Q: What does r²SCAN+rVV10 give for tetragonal MgCd<sub>2</sub>ZnPo<sub>4</sub> (I-42m, #121)?
A: The formation energy is -0.4 eV/atom.

Q: What does r2SCAN give for hexagonal La<sub>2</sub>Ir<sub>9</sub>Be<sub>4</sub>Pb<sub>2</sub> (P6/mmm, #191)?
A: The formation energy is -0.4 eV/atom.